Simulation summary

compound	space group	system	theory	result
Cu$_2$ZnSnTe$_2$Se$_2$	C2	at 300 K	r2SCAN+rVV10	Λ$_{median}$ of heat-carrying phonons 130 nm; median group speed of heat-conducting phonon modes 2.1 km s⁻¹; median relaxation time τ of the heat carriers 57 ps
MnGaSe$_3$	Cmc2$_1$	at 600 K	r2SCAN+rVV10	median velocity of phonons carrying heat along the best-conducting direction 1.5 km s⁻¹; median τ of heat-carrying phonons along the κ$_{max}$ direction 5.1 ps
MnPSe$_3$ (manganese phosphorus triselenide)	R-3	at 300 K	r2SCAN+rVV10	median velocity of phonons carrying heat along the best-conducting direction 1.9 km s⁻¹; median τ of heat-carrying phonons along the κ$_{max}$ direction 12 ps
C15 LaNi2	Fd-3m	-	r2SCAN meta-GGA	T$_c$ (μ* = 0.10) 0.17 K; T$_c$ (μ* = 0.16) 0.00 K